Calculated properties

With DFT-r2SCAN, we obtain for Sc4FeCo (P4/mmm) an EFG tensor eigenvalue Vzz for Fe of 1.95 ×10²¹ V/m², a η of the EFG at Fe of 0.00, an EFG tensor eigenvalue Vzz for Co of 0.41 ×10²¹ V/m², a η of the EFG at Co of 0.00, a magnitude of e²qQ/h at the Co site of 4.19 MHz and a highest pure quadrupole resonance frequency of cobalt of 0.898 MHz.